We ran r2SCAN+rVV10 on the band of the Hf-N stretch of NH2 bonded to Hf (the higher in wavenumber of 2 such; one mode per cell) at the reacting site after the step N-HfCl2(NH2)* + NH3 → N-HfCl(NH2)2* + HCl (earlier: HfCl4 binds at N-H and loses Cl as HCl, then NH3 replaces the grafted group's Cl with NH2, releasing HCl) on (0001) surface of β-Si$_{3}$N$_{4}$ bearing 6.0 NH$_{2}$ and 6.0 NH per square nanometer (1.5 nm² supercell) (remark: the product may have lower forms) and found that its mean length of the stretching bonds is 2.080 Å and its Cartesian force constant between the bond's two atoms (along the bond) is 13.9 eV/Å².

We ran r2SCAN+rVV10 on the band of the Si-O stretch of O bonded to Ru and Si (one mode per cell) at the reacting site after the step O-Ru(C5H5)* + H2O + H2O → O-Ru(OH)* + CpH + H2O (earlier: RuCp2 binds at O-H and loses Cp as CpH) on α-cristobalite SiO$_{2}$(101) surface with 4.9 single silanol groups per nm² (1.6 nm² supercell) (remark: the product may have lower forms) and found that its mean length of the stretching bonds is 1.594 Å, its Cartesian force constant between the bond's two atoms (along the bond) is 29.5 eV/Å² and its share of the named motion in the band is 79 %.

When the band of the O-H stretch of OH bonded to Al and Zn (one mode per cell) at the reacting site after the step O-AlCl2* + H2O → O-AlCl(OH)* + HCl (earlier: AlCl3 monomer binds at O-H and loses Cl as HCl) on OH-terminated amorphous InGaZnO$_{4}$ (6.9 OH nm⁻²) (1.2 nm² supercell) is calculated with r2SCAN+rVV10 (remark: one small patch, and a learned potential made the glass; the product may have lower forms), the mean length of the stretching bonds is 0.961 Å.

We ran rev-vdW-DF2 on the band of the Si-H stretch of SiH bonded to three Si (2 modes per cell) beside the reacting site before the step PH3(g) → PH2* + H* (at two bonded surface atoms (bare Ge and bare Ge)) on Si(110) with adsorbed H covering the rest of the surface (1.3 nm² supercell) and found that its mean length of the stretching bonds is 1.509 Å.